DFT results

HSE06 gives In6WO12 (R-3) a magnetic moment per atom of 0.00 Bohr magnetons per atom.